Computed values

crystal & space group & case & theory & remark & surface energy [J/m^2] \\
\hline
AcCdAsSe & No. 59 & (1 0 2)-oriented surface & r2SCAN+rVV10 & - & 0.71 \\
TaNb5C6 & No. 12 & (1 3 1)-oriented surface & r2SCAN meta-GGA & - & 1.59 \\
Be5Sb2Te4 & No. 20 & (1 1 1)-oriented surface & r2SCAN+rVV10 & - & 0.59 \\
defect pyrochlore CsTaTeO6 & No. 74 & (1 1 2)-oriented surface & r2SCAN meta-GGA & - & 1.20 \\
Sc2W5B7 & No. 63 & (1 3 1)-oriented surface & r2SCAN meta-GGA & - & 2.83 \\
RhPtSb & No. 62 & (0 1 3)-oriented surface & r2SCAN meta-GGA & - & 1.19 \\
LaZr2N4 & Pnma & (110) surface & r2SCAN meta-GGA & - & 0.71 \\
Mg3Ni2 & No. 65 & (1 1 1)-oriented surface, non-spin-polarized & r2SCAN meta-GGA & - & 0.89 \\
Ca3C3Se & P-6m2 & (11-22) surface & r2SCAN meta-GGA & - & 0.93 \\
Ba4ZnInNb2O12 & No. 123 & (2 1 1)-oriented surface & r2SCAN meta-GGA & - & 1.01 \\
Ca4ScGa3O10 & No. 14 & (1 0 0)-oriented surface & r2SCAN meta-GGA & - & 1.30 \\
Bi3V2Br4 & P-1 & (11-2) surface & r2SCAN+rVV10 & perhaps lowered by a distortion & 0.40 \\
monoclinic HfO2 & No. 14 & (1 1 1)-oriented surface & r2SCAN+rVV10 & - & 1.71 \\
MoB4 & P-3m1 & (01-11) surface & r2SCAN+rVV10 & - & 3.26 \\
LiNbO3-type PbZnO3 & - & (11-26)-oriented surface & r2SCAN meta-GGA & - & 1.10 \\
Hf3Mo2Si3 & P63/mcm & (11-22) surface & r2SCAN meta-GGA & - & 2.32 \\